Computed values

Formula & Symmetry & Method & Result \\
\hline
pyrite-type CdSe$_2$ & - & r2SCAN+rVV10 & calculated band gap 1.0 eV \\
Ac$_2$Mo$_3$Si$_4$ & P2$_1$/c, monoclinic & DFT (r2SCAN) & volume 20 Å³/atom \\
NiGeS & R3, rhombohedral & r2SCAN with spin-orbit coupling & spin splitting at the valence edge in r2SCAN 20 meV; spin splitting at the conduction edge in r2SCAN 15 meV; valley splitting of the valence edge in r2SCAN 20 meV \\
Ba$_2$AgF$_7$ & C2/m, monoclinic & r2SCAN+rVV10 & formation energy -3.0 eV/atom \\